First-principles data

At the r2SCAN level, In at the Σ3 symmetric tilt boundary with (112) boundary plane and [1-10] tilt axis in fcc Cu (substitutional at the most open Cu site, one solute per 0.63 nm²) (remark: this method missed its lab check) shows a segregation energy from a substitutional site in bulk Cu (negative if bound) of -0.35 eV.